Calculated properties

With r²SCAN, we obtain for OsSbO4 in P2_1/m a largest atomic moment of 0.83 μB, a magnetisation of 0.00 T and a lead of parallel spins over the best other order of -137 meV per magnetic atom.